DFT results

With ωB97M-V/SMD//B3LYP-D4, we obtain for the aqueous reaction H2O2 + H16Ge10O2 (SMILES [OH][Ge]1([OH])[GeH]2[GeH2][GeH]3[GeH2][GeH]([GeH2]2)[GeH2][GeH]1[GeH2]3) → H2O + H16Ge10O3 (SMILES [OH][Ge]1([OH])[O][GeH]2[GeH2][GeH]3[GeH2][GeH]([GeH2]2)[GeH2][GeH]1[GeH2]3) (undissociated molecules at 1 mol/L in pure water, no explicit solvent) (remark: checked against only a few measurements) a reaction free energy at 25 °C of -360.9 kJ mol⁻¹ and a Δ<sub>r</sub>E (electronic) of -377.6 kJ mol⁻¹.
With r²SCAN-D4/SMD//B3LYP-D4, we obtain for the aqueous reaction H2O + C6H16OSi4 (SMILES O[Si]12C[SiH]3C[SiH](C[SiH](C3)C1)C2) → C6H18O2Si4 (SMILES C[SiH]1C[SiH]2C[SiH](C1)C[Si](O)(O)C2) (non-ionized species at 1 mol·L⁻¹ in pure water, solvent not modeled explicitly) (remark: checked against only a few measurements) a reaction free energy at 25 °C of -65.4 kJ mol⁻¹.